compound  space group  case  method  remark  result
Zr2CoGe2  C2/m  (010) slab, film thickness 5.9 Å  r2SCAN  -  E_surf 2.22 J/m²
Mg3Ga  Pm-3m  (311) slab, film thickness 11.7 Å  HISS  -  calculated band gap 0.00 eV
CdAt2  R-3m  isolated sheet, 2-layer slab  HSE06+D3  -  conduction band minimum below the vacuum level 3.80 eV
NaCaLaF6  P3  neutral fluorine vacancy defect (next to 1 Ca, 8 F, 2 La and 1 Na), 27-atom host supercell  PBEsol  -  net spin magnetisation per cell 1 μ_B; largest on-site spin moment 0.085 μ_B
alpha-As2Te3  C2/m  S substituting for As (3-fold site), 1 in 12  rVV10  -  ΔE_sub 0.60 eV
SnZnTe2  Pmmn  -  rev-vdW-DF2  doubtful  electronic DOS in a window of about ±0.4 eV centered on the Fermi energy 0.138 states/eV per atom
TiNi5Cu2  I4/mmm  (100) slab, film thickness 3.6 Å  HSE06  -  electronic DOS in a window of about ±0.2 eV centered on the Fermi energy 0.425 states/eV per atom
TiNb3CN3  Pm-3m  neutral niobium on the titanium site, 32-atom cell, μi = μi(pure element)  SevenNet-l3i5 (machine-learned potential)  -  energy of formation 1.68 eV
Co4IrPtPd2Si4  I-42m  -  MACE-MPA-0 (machine-learned potential)  -  S-wave velocity of the polycrystalline material 2.548 km s⁻¹; Debye temperature ΘD from the average sound velocity 354.5 K
KNaRu2O6  C2/c  Sr substituting for K, 1 in 4  revPBE0  not the ground state  calculated widest band gap in the vicinity of the Fermi level 1.872 eV; calculated HOMO-LUMO energy gap ΔEHL 1.872 eV; net spin magnetisation per cell 7 μ_B; largest on-site spin moment 0.513 μ_B
TiTa2NbC4  I-4m2  (100) slab, film thickness 11.0 Å  r2SCAN  -  work function Φ 3.57 eV
SnB2O3F2  P31m  isolated sheet, 1-layer  HISS  -  calculated direct gap Eg,dir 5.594 eV